[r²SCAN] CInZr₂ MAX phase: mean interband ε2 from 800 to 2500 nm = 21
[r²SCAN] Y4GeSe2S [P2/m]: mean interband ε2 from 800 to 2500 nm = 7.2